* SnZrS3Te (P3m1, #156), neutral sulfur vacancy defect (site 2 of 3), 24-site supercell, all Δμ = 0 relative to the elemental phases: DFT-LDA (remark: doubtful: it includes the strain energy of another functional's geometry) ΔEf 1.87 eV
* Sr2Au4ZnSi3 (P-4m2), neutral Si-on-Au antisite (site 1 of 3), 30-atom cell: r2SCAN+D3(BJ) N(E) within ~0.4 eV of EF 0.357 states/eV per atom
* β-zirconium monosilicide (Cmcm, #63), nickel on the silicon site, 1 in every 12 substituted: r2SCAN meta-GGA N(E) within ~0.4 eV of EF 0.420 states/eV per atom
* Co3Ru7 (P-6m2, #187): vdW-DF2 N(E) within ~0.4 eV of EF 1.102 states/eV per atom, spin polarization near the Fermi level -5.17 %, maximum local spin moment 1.075 Bohr magnetons
* Ta2WMn, (100) film, about 9 Å thick ({110} on the underlying cubic axes), with Fe for the outermost Mn: HSE06 hybrid DFT N(E) within ~0.2 eV of EF 0.533 states/eV per atom
* Ni2Pd3Fe3Mn2 (P4mm, #99), (110) surface, 5.7 Å thin film: HSE06 hybrid DFT (remark: not the ground state; doubtful) spin polarization near the Fermi level 5.49 %
* SnInHf4 (P4/mcc, #124), (101) surface, 4.3 Å thin film: HSE06 hybrid DFT N(E) within ~0.2 eV of EF 0.907 states/eV per atom
* CuNaC2 (P4/mmm, #123): MACE-MPA-0 (machine-learned potential) incompressibility 42 GPa
* V2MgO4 (I41/amd, #141), antimony on the vanadium site, 1 in every 8 substituted: v2-sregTM N(E) within ~0.4 eV of EF 0.300 states/eV per atom, spin polarization near the Fermi level 19.65 %, net magnetic moment of the simulation cell (spin only) 3.041 Bohr magnetons, maximum local spin moment 2.046 Bohr magnetons
* Ni2Zr2Sb, (100) surface slab, thickness t ≈ 10 Å (ordered-cell indices), Au substitution at the outermost Ni sites: GGA-PBEsol WF 4.18 eV
* monoclinic Pt3Si, (010) surface, 7.8 Å thin film: HSE06 hybrid DFT computed energy gap 0.00 eV
* Zn4CdS2Te3 (R3m, #160), (11-20) surface, 6.2 Å thin film: r2SCAN meta-GGA surface energy γ 0.34 J/m^2
* ZrMoN2 (R-3): WC N(E) within ~0.4 eV of EF 0.311 states/eV per atom
* NaLiBa2H6 (P4/mmm), neutral Ba-on-Li antisite, 40-atom cell, from the pure elements: GGA-PBEsol ΔEf 3.21 eV
* Zr3Ta2C5 (C2/m), (100) surface, 14.0 Å film: TM WF 4.59 eV
* Al2Ni2Co2Zr2LuY (Pmm2, #25): GGA-PBEsol computed energy gap 0.00 eV
* Pt4Pd3 (Immm), (010) surface, 9.8 Å film: MACE-MPA-0 (machine-learned potential) surface energy γ 1.87 J/m^2
* Ca2Ag3AuGe2S8 (P2): r2SCAN meta-GGA electron effective mass m* 0.62 m_e
* ScGa4YN6 (C2/m, #12): PET-MAD-S 1.6 (machine-learned potential) formation energy per atom -0.77 eV per atom
* Si2Se, two-dimensional (2D) nanosheet: DFT-LDA ionization energy 4.65 eV
* CaAlSiH (P3m1), (11-20) surface, 10.3 Å film: AM05 computed energy gap 0.35 eV
* SnPt3Sc2 (P-3m1, #164), (10-10) surface, 11.9 Å thin film: GGA-PBEsol N(E) within ~0.2 eV of EF 0.472 states/eV per atom
* Cu3Hg2Ag2Pt (Pmmm, #47): AM05 (remark: doubtful: it includes the strain energy of another functional's geometry) formation energy per atom 0.06 eV per atom
* AlNaP2Se6, neutral aluminum on the sodium site in a sheet, 40-site supercell, all Δμ = 0 relative to the elemental phases: SevenNet-0 (machine-learned potential) ΔEf 0.58 eV